First-principles data

[r²SCAN] AuRh5Se8 (gold rhodium selenide) in F-43m: net spin moment = 0.0 μB per atom
[r²SCAN] Ba2CePaO6 (barium cerium protactinium oxide) in Fm-3m: net spin moment = 0.1 μB per atom
[r²SCAN] Fe2Pd3 in Cmcm: net spin moment = 1.5 μB per atom
[r²SCAN] intermetallic Co4Ni4Ir in C2/m: net spin moment = 1.2 μB per atom
[r2SCAN+U+rVV10] Ti3OCl7 in Cm: net spin moment = 0.0 μB per atom
[r²SCAN] intermetallic Nb4W3Cr in P4/mmm: net spin moment = 0.0 μB per atom
[r2SCAN+U] Fr2LiMnO4 (francium lithium manganese oxide) in Cmc21: net spin moment = 0.0 μB per atom
[r²SCAN] Ba2Pt7O18 (barium platinum oxide) in P-1: net spin moment = 0.0 μB per atom